Computed values

Compound & Case & Method & Remark & Yttrium 3d5/2 core-electron binding energy shift (ΔCEBE) from the same level in the substrate [eV] & Initial-state contribution to the Y 3d5/2 core-level shift relative to the substrate peak [eV] & Y 3d5/2 core-level shift from the substrate line (final-state part only) [eV] \\
\hline
fluorinated bixbyite Y2O3(111), with 9.3 F per nm² & surface Y atom (bonded to 4 O and 2 F; 0.9 Å below the surface's top heavy atom) & r2SCAN ΔSCF on r2SCAN+rVV10 geometries & its lab check passed, but had no case like this; one of several forms of this termination; less sure for a transition metal in a compound & 1.22 & 0.98 & 0.24 \\